Simulation summary

Within LAK on r2SCAN geometries, an H atom (of a hydroxyl; nearest O at 0.970 and 2.30 Å; its O has Zn at 2.02 Å (which has 4 O), In at 2.29 Å (6 O), Zn at 2.32 Å (5 O)) at interstitial H (charge +1; as a hydroxyl; nearest metals Zn at 2.3 Å, Zn at 2.6 Å, Zn at 2.7 Å, In at 2.8 Å and In at 2.8 Å) in In-Ga-Zn oxide (amorphous, 4:2:3 metal atomic ratio) (remark: such values missed their lab check, which had only other elements; a learned potential made the glass) is found to have a nuclear quadrupole coupling constant C_Q of ²H of 0.291 MHz and an electric-field-gradient (EFG) asymmetry η of 0.08.
Hydrogen incorporated on the arsenic sublattice in gallium arsenide (neutral, H relaxed off the site, like an interstitial beside a vacancy, 1e20 defects/cm³) was studied in r2SCAN + T-matrix and Boltzmann transport (remark: this method missed its lab check; rough, as an atom is too loosely held to be harmonic), where its 300 K lattice thermal conductivity with phonon MFPs boundary-limited to 20 nm equals 4.39 W/(m K), its 300 K lattice thermal conductivity with phonon MFPs boundary-limited to 100 nm equals 6.66 W/(m K) and its 300 K lattice thermal conductivity with phonon MFPs boundary-limited to 1000 nm equals 8.75 W/(m K).
an isolated Mo⁰–Ba⁰ atom pair (lowest electronic state found, head-on collision, by centre-of-mass energy) was studied in scalar-relativistic Hartree-Fock (remark: not checked against measurements), where its r_min at 3000 eV equals 0.514 angstrom.
an extra V atom in amorphous SiO2 (mean over cells' lowest sites) was studied in r2SCAN+rVV10 on r2SCAN geometries (remark: not checked against measurements; a learned potential made the glass), where its (3+/2+) charge transition level above the VBM equals 0.03 eV, its (2+/+) charge transition level above the VBM equals 3.11 eV and its (+/0) charge transition level above the VBM equals 3.90 eV.
Within r2SCAN molecular dynamics, the recoil ejection of H from the surface of ruthenium (0001) (clean starting surface, added hydrogen coverage 4.0 nm⁻²) (kick along the outward normal to the H atom, which has 3 H-Ru bonds to the surface and is outermost, 0.76 nm² cell at 0 K, one trajectory after a recoil of 3.101 eV) is found to have a pull-back force on H at 2.28 fs of 1.78 eV/Å, a pull-back force on H at 4.98 fs of 2.02 eV/Å, a pull-back force on H at 8.82 fs of 1.07 eV/Å and a pull-back force on H at 13.66 fs of 0.46 eV/Å.
single Ca atom on freestanding 1H-WS2 monolayer with one S vacancy in the top S layer (at the transition state for passing through) was studied in r2SCAN+rVV10, where its deformation energy of the sheet equals 7.68 eV.
The band of the bend of OH bonded to Ge (3 modes per cell) at the reacting site before the step O-H* + Hf(NEtMe)4 → O-Hf(NEtMe)3* + HNEtMe on Ge(100)-(2×1), with one OH and one H on each dimer, and every OH on the same side of the row (1.3 nm² cell) was studied in DFT (PBEsol) (remark: not checked against measurements), where its IR band intensity per simulation cell (electric field along the surface normal) equals 100 km/mol.
the gas-phase reaction TiCp(OMe)3 → TiCp(OMe)2 + OMe was studied in r2SCAN-D4//PBE0-D3(BJ) (remark: not checked against measurements), where its BDE_298 equals 351.9 kJ/mol.